DFT results

At the PBE level, boron monophosphide in R-3m, rhombohedral shows a cell length a of 3.221 Å and a unit-cell edge length c of 15.78 Å.
At the r²SCAN level, SnSi3 (100) in Pmma, orthorhombic (7.9 Å slab, dangling bonds saturated with H) shows an E_vac − E_VBM of 4.80 eV.